Computed values

r2SCAN+rVV10 predicts that Bi2ZrS5 (Cmcm) has an enthalpy of formation of -0.84 eV per atom.

DFT-r2SCAN gives NaBeGaCl4 (P2_1/m) an enthalpy of formation of -1.52 eV per atom.

DFT-r2SCAN predicts that Rh2Zn3 (P4/m) has an enthalpy of formation of -0.44 eV per atom.

DFT-r2SCAN gives NaGdP2S6 (P-1) an enthalpy of formation of -1.08 eV per atom.